Compound	Space group	Method	Result
Re2Mo3Ba3Cs2O20	I-4, tetragonal	hybrid DFT (HSE06)	calculated smallest direct band-gap energy Eg,dir 4.76 eV
HfGe24Si11O72	P222, orthorhombic	hybrid DFT (HSE06)	calculated band gap 5.81 eV
(310)-oriented GaHgLiS3 surface	Cc, monoclinic	DFT (r2SCAN)	γ_surf 0.48 J/m^2
Sn2Ti3KSb3	P6/mmm, hexagonal	r2SCAN+rVV10	formation energy -0.41 eV per atom